First-principles data

H8N2IBr [P4mm] was studied in PET-MAD-S 1.6+D3(BJ) (machine-learned potential), where its average volume per atom equals 12.0 Å³/atom.
Within DD-r²SCANH, a Ge_i^× center in ZrGe2Si3N8 [Cc] (28-atom cell) is found to have a theoretical widest gap in the density of states around EF of 2.364 eV and a theoretical energy of the lowest unoccupied state relative to the highest occupied state of 1.942 eV.
A V_Ti^× center (site 2 of 3) in ordered Hf0.25Ti0.75O2 [Cm] (36-atom cell) was studied in HSE06, where its theoretical widest gap in the density of states around EF equals 1.976 eV, its theoretical energy of the lowest unoccupied state relative to the highest occupied state equals 1.976 eV, its M_tot per cell equals 4 μ_B and its maximum atom-resolved spin moment equals 0.795 μ_B.
Within PBEsol, a V_Y^× center (next to 1 Ag, 12 Ni and 3 Y) in Y3Ni8Ag [Cm] (36-atom cell) (remark: doubtful: it relaxed to a cell whose proportions differ from the given one's by over 8%) is found to have a D(E) averaged from about 0.4 eV below to about 0.4 eV above EF of 0.931 states/eV per atom.
Within LDA, a Te_Sb center (site 2 of 2) in In3AlAs2Sb2 [P3m1] (1 in 8) (remark: doubtful: it includes the strain energy of another functional's geometry) is found to have a ΔE_sub of 0.02 eV.
Within rVV10, an atomically thin sheet of WSTe [Imm2] (1 layer) is found to have an effective mass of electrons of 0.40 mₑ.
Within r²SCAN+rVV10, a (10-10)-oriented ScNi2Sb surface [P63/mmc] (10.9 Å film) is found to have a theoretical band gap Eg of 0.00 eV.
Within HSE06, a (11-20)-oriented Ti2GaN surface [R3m] (8.9 Å film) is found to have a D(E) averaged from about 0.2 eV below to about 0.2 eV above EF of 0.386 states/eV per atom.